DFT results

Formula, Case, Theory, Remark, Result
HCHO* dissociating to CH2* + O* on Ru(0001) at 3.1 Me-amd/nm², "1.59 nm² cell, Me-amd: N,N'-dimethylacetamidinate", RPBE//rev-vdW-DF2, any barrier to entering the layer is left out, energy of the transition state relative to the gas-phase reactant 1.04 eV
the reaction NiCl2* → NiCl* + Cl* on Si-terminated NiSi2(111) precovered with 7.8 H per nm², 1.15 nm² cell, RPBE//rev-vdW-DF2, "the layer rearranges into a higher form than its reference, and a lower one may exist; it may split as it lands", activation barrier from the adsorbed reactant 0.49 eV